First-principles data

B2 HfCo by MS2 (remark: not the ground state) -> avg. Fermi velocity v<sub>F</sub> 5.486 10⁵ m/s, spin polarisation of the electronic states near the Fermi level 60.22 %
Lu2GeSiO7 (Pm) by SevenNet-0 (machine-learned potential) -> softest optical mode frequency at q = 0 (negative if unstable) 75.49 cm-1
Bi1 Ge1 S4 Sb1 (R3m), under biaxial strain of -1% in the (0001) plane by rev-vdW-DF2 -> strain energy 1.533 meV/atom, average in-plane stress (tensile positive) -0.984 GPa
B1 N2 Sc1 (C2/m) by DFT-r2SCAN (remark: doubtful: it includes the strain energy of another functional's geometry) -> enthalpy of formation -1.26 eV atom⁻¹
Ga1 Mg1 O4 Sc1 (R3m), under biaxial strain of -1.5% in the (0001) plane by DFT-r2SCAN -> conduction-band effective mass 0.44 m_0
B7 Gd3 Mn1 (Cmcm) by PBE+U -> volume 11.8 Å3/atom
Mo4 S1 Se5 Te2 (Pm), -1.5% axial strain in the [010] direction by PBE+D3(BJ) -> direction-averaged hole mass m<sub>h</sub> (harmonic mean) 1.271 m_0, strain energy 2.635 meV/atom, longitudinal stress in uniaxial tension (+) or compression (−) -2.671 GPa
Co3 Fe2 Ni3 (Pmmm), under biaxial strain of +4.5% in the (001) plane by CHGNet 0.3.0 (machine-learned potential) -> volume 11.2 Å3/atom
Br1 Cs2 I5 Sn1 (I4mm), under biaxial strain of +1.2% in the (001) plane by DFT-PBEsol -> volume 42.4 Å3/atom
YGa2 (P6/mmm) by MACE-MPA-0 (machine-learned potential) (remark: without LO-TO splitting) -> highest optical phonon frequency at Γ 256 cm-1
TaIr3O8 (Cmmm), -1.5% uniaxial strain along [001] by SevenNet-l3i5 (machine-learned potential) -> strain energy 2.152 meV/atom, longitudinal stress in uniaxial tension (+) or compression (−) -3.935 GPa
C1 N1 Zr2 (C2/c) by DFT-PBEsol -> density of electronic states g(E) within roughly 0.4 eV on either side of the Fermi level 0.256 states/eV per atom, configurational energy (C2/m ordering taken as zero) -0.261 meV/atom